Task: estimate the r2SCAN result for TaZn2Al (P4/mmm).
Answer: CIELAB lightness 75, colour parameter a* -1, CIELAB b* -2 and CIELAB chroma C* 2

Task: estimate the r2SCAN result for Sc4PTe2Se (P2/m).
Answer: average Bader volume of Sc 11.8 Å³, average Bader volume of P 29.1 Å³, average Bader volume of Te 36.7 Å³ and average Bader volume of Se 29.7 Å³

Measurements on V (bcc, Im-3m) find a bulk modulus of 161.9 GPa.
Q: What does r2SCAN give for vanadium (Pm-3n)?
A: The B0 is 191 GPa.

Task: estimate the HSE06 result for Sr2UO2N2 (I4/mmm).
Answer: calculated electronic band gap 2.2 eV

Q: What does r2SCAN give for Mo4GaGeC2 (P-6m2)?
A: The unscreened Drude plasma energy is 5.06 eV, the minimum principal-axis bare plasma energy ħω_p,min is 3.41 eV, the ħω of the lowest plasmon is 22.73 eV, the plasmonic quality factor −ε1/ε2 at 633 nm is 0.19, the absorptance averaged over the solar spectrum in the opaque limit is 40 % and the visible transmittance T_vis at a film thickness of 10 nm is 26 %.

Task: estimate the r2SCAN result for La3NiGa3 (C2/m).
Answer: occupation n_4s per Ga atom 1.2, centroid of the occupied Ga 4s PDOS (EF = 0) -6.02 eV, occupation n_4p per Ga atom 2.2 and centroid of the occupied Ga 4p PDOS (EF = 0) -1.68 eV

Task: estimate the r²SCAN+U result for SrFeAlO4 (I-4).
Answer: maximum integrated spin magnetization within an atomic sphere 3.73 μB

Task: estimate the r2SCAN result for CrCoGe (Pnma).
Answer: energy offset ΔE to the next same-spin valence band 0.17 eV

Q: What does r²SCAN+rVV10 give for Ag4IBr3 (Pmn2_1)?
A: The average Ag Bader charge is 0.45 e, the average I Bader charge is -0.32 e and the average Br Bader charge is -0.49 e.

Q: What does HSE06 give for K2GeSi6O15 (Cc)?
A: The calculated Eg^dir is 6.65 eV and the calculated Eg (with SOC) is 6.51 eV.

Q: What does r2SCAN give for Y2IrIn (P4/mmm)?
A: The electronic DOS at the Fermi energy is 0.48 per eV per atom.

Q: What does r²SCAN+rVV10 give for Ba2MgRh (R3m)?
A: The stiffness matrix element C11 is 31.7 GPa, the stiffness matrix element C12 is 31.7 GPa, the stiffness matrix element C13 is 5.4 GPa, the stiffness matrix element C33 is 18.3 GPa, the stiffness matrix element C44 is 2.8 GPa and the stiffness matrix element C14 is 0.1 GPa.